When tetragonal HfZrTaCu [#139] is calculated with PET-OMat-S (machine-learned potential) (remark: doubtful: the cell and its end members may not have kept one structure), the alloy formation enthalpy from the P4/mmm parent compounds HfZr₂Cu and HfTa₂Cu is 18.68 meV per atom.